First-principles data

At the r2SCAN+rVV10 level, a vertical PtTeSe/InSe heterostructure of monolayers shows an interfacial binding energy (Eb) of 13.5 meV Å⁻², a vertical distance between the layers of 3.34 Å and an interface dipole barrier of 0.104 eV.

According to r2SCAN+rVV10, a vertical MoₓW₁₋ₓS₂ (x = 0.5)/PtSeS heterostructure of monolayers has an interfacial binding energy (Eb) of 16.0 meV Å⁻², a vertical distance between the layers of 3.36 Å and an interface dipole barrier of -0.0340 eV.